Calculated properties

compound; space group; method; result
tetragonal Ca₂Pt₄InSb₃; P4̄m2; r²SCAN; "Ca 3d partial density of states at the Fermi level per eV per Ca atom 0.37; Pt 5d partial density of states at the Fermi level per eV per Pt atom 0.36; In 5s partial density of states at the Fermi level per eV per In atom 0.090; In 5p partial density of states at the Fermi level per eV per In atom 0.42; Sb 5s partial density of states at the Fermi level per eV per Sb atom 0.060; Sb 5p partial density of states at the Fermi level per eV per Sb atom 0.46"
Sc3CuAu2In3; P-62m; r²SCAN; "Sc 3d partial density of states at the Fermi level per eV per Sc atom 0.39; Cu 3d partial density of states at the Fermi level per eV per Cu atom 0.040; Au 5d partial density of states at the Fermi level per eV per Au atom 0.046; In 5s partial density of states at the Fermi level per eV per In atom 0.023; In 5p partial density of states at the Fermi level per eV per In atom 0.13"
orthorhombic LiYbPd₂Sn₄; Amm2; r²SCAN; "Yb 5d partial density of states at the Fermi level per eV per Yb atom 0.40; Yb 4f partial density of states at the Fermi level per eV per Yb atom 0.91; Pd 4d partial density of states at the Fermi level per eV per Pd atom 0.17; Sn 5s partial density of states at the Fermi level per eV per Sn atom 0.083; Sn 5p partial density of states at the Fermi level per eV per Sn atom 0.32"
orthorhombic Ba₂Ni₅Ga₄; Fmmm; r²SCAN; "Ba 5d partial density of states at the Fermi level per eV per Ba atom 0.38; Ni 3d partial density of states at the Fermi level per eV per Ni atom 0.58; Ga 4s partial density of states at the Fermi level per eV per Ga atom 0.059; Ga 4p partial density of states at the Fermi level per eV per Ga atom 0.44"
tetragonal Mg₂ZrCo; P4mm; r²SCAN; "Zr 4d partial density of states at the Fermi level per eV per Zr atom 0.83; Co 3d partial density of states at the Fermi level per eV per Co atom 0.30"
CsC8; P6222; r²SCAN; C 2p partial density of states at the Fermi level per eV per C atom 0.16
TaP2; C2/m; r²SCAN; "Ta 5d partial density of states at the Fermi level per eV per Ta atom 0.073; P 3p partial density of states at the Fermi level per eV per P atom 0.033"
monoclinic Y₄PtTe₂S; P2/m; r2SCAN+rVV10; "Y 4d partial density of states at the Fermi level per eV per Y atom 0.75; Pt 5d partial density of states at the Fermi level per eV per Pt atom 0.099; Te 5s partial density of states at the Fermi level per eV per Te atom 0.006; Te 5p partial density of states at the Fermi level per eV per Te atom 0.11; S 3p partial density of states at the Fermi level per eV per S atom 0.043"
cubic Ag₃Sb₄F₂₄; I4̄3d; r²SCAN; "Ag 4d partial density of states at the Fermi level per eV per Ag atom 3.15; Sb 5s partial density of states at the Fermi level per eV per Sb atom 0.013; Sb 5p partial density of states at the Fermi level per eV per Sb atom 0.013; F 2p partial density of states at the Fermi level per eV per F atom 0.086"
TlCuPuSe2S; P21/m; r2SCAN+rVV10; S 3p partial density of states at the Fermi level per eV per S atom 0.019
CaRh4As2; P42/mnm; r²SCAN; "Ca 3d partial density of states at the Fermi level per eV per Ca atom 0.17; Rh 4d partial density of states at the Fermi level per eV per Rh atom 0.67; As 4s partial density of states at the Fermi level per eV per As atom 0.048; As 4p partial density of states at the Fermi level per eV per As atom 0.21"
tetragonal La₂IrZnC; P4/mmm; r²SCAN; "La 5d partial density of states at the Fermi level per eV per La atom 0.68; La 4f partial density of states at the Fermi level per eV per La atom 0.12; Ir 5d partial density of states at the Fermi level per eV per Ir atom 0.43; Zn 3d partial density of states at the Fermi level per eV per Zn atom 0.009; C 2p partial density of states at the Fermi level per eV per C atom 0.18"
Pd7Ga; Fm-3m; r²SCAN; "Pd 4d partial density of states at the Fermi level per eV per Pd atom 1.46; Ga 4s partial density of states at the Fermi level per eV per Ga atom 0.13; Ga 4p partial density of states at the Fermi level per eV per Ga atom 0.17"
trigonal Mg₂ZrRh₃; P3̄m1; r²SCAN; "Zr 4d partial density of states at the Fermi level per eV per Zr atom 0.31; Rh 4d partial density of states at the Fermi level per eV per Rh atom 0.20"
hexagonal Hf₅Ir₃; P6₁22; r²SCAN; "Hf 5d partial density of states at the Fermi level per eV per Hf atom 0.86; Ir 5d partial density of states at the Fermi level per eV per Ir atom 0.27"
tetragonal Cu₂AsO₄; I4₁/amd; r2SCAN+U; "Cu 3d partial density of states at the Fermi level per eV per Cu atom 0.98; As 4s partial density of states at the Fermi level per eV per As atom 0.018; As 4p partial density of states at the Fermi level per eV per As atom 0.048; O 2p partial density of states at the Fermi level per eV per O atom 0.15"
YPd3Au2; Cmmm; r²SCAN; "Y 4d partial density of states at the Fermi level per eV per Y atom 0.31; Pd 4d partial density of states at the Fermi level per eV per Pd atom 0.16; Au 5d partial density of states at the Fermi level per eV per Au atom 0.081"
hexagonal SrNi₂Rh₃; P6/mmm; r²SCAN; "Sr 4d partial density of states at the Fermi level per eV per Sr atom 0.19; Ni 3d partial density of states at the Fermi level per eV per Ni atom 1.12; Rh 4d partial density of states at the Fermi level per eV per Rh atom 1.10"
monoclinic NiSn₆Bi; C2/m; r²SCAN; "Ni 3d partial density of states at the Fermi level per eV per Ni atom 0.33; Sn 5s partial density of states at the Fermi level per eV per Sn atom 0.063; Sn 5p partial density of states at the Fermi level per eV per Sn atom 0.38; Bi 6s partial density of states at the Fermi level per eV per Bi atom 0.053; Bi 6p partial density of states at the Fermi level per eV per Bi atom 0.20"
rhombohedral YHf₂Fe₉; R3̄m; r²SCAN; "Y 4d partial density of states at the Fermi level per eV per Y atom 0.32; Hf 5d partial density of states at the Fermi level per eV per Hf atom 0.34; Fe 3d partial density of states at the Fermi level per eV per Fe atom 0.36"
orthorhombic Er₅CoSb₂; Pnma; r2SCAN+rVV10; "Er 5d partial density of states at the Fermi level per eV per Er atom 0.66; Co 3d partial density of states at the Fermi level per eV per Co atom 0.33; Sb 5s partial density of states at the Fermi level per eV per Sb atom 0.007; Sb 5p partial density of states at the Fermi level per eV per Sb atom 0.095"
tetragonal AgAu₂SnTe₄; I4̄2m; r2SCAN+rVV10; "Ag 4d partial density of states at the Fermi level per eV per Ag atom 0.15; Au 5d partial density of states at the Fermi level per eV per Au atom 0.32; Sn 5s partial density of states at the Fermi level per eV per Sn atom 0.014; Sn 5p partial density of states at the Fermi level per eV per Sn atom 0.068; Te 5s partial density of states at the Fermi level per eV per Te atom 0.007; Te 5p partial density of states at the Fermi level per eV per Te atom 0.62"
tetragonal ScMg₄Ag; P4/mmm; r²SCAN; "Sc 3d partial density of states at the Fermi level per eV per Sc atom 1.59; Ag 4d partial density of states at the Fermi level per eV per Ag atom 0.022"
tetragonal CoAuZn₆; P4/mmm; r²SCAN; "Co 3d partial density of states at the Fermi level per eV per Co atom 0.71; Au 5d partial density of states at the Fermi level per eV per Au atom 0.033; Zn 3d partial density of states at the Fermi level per eV per Zn atom 0.004"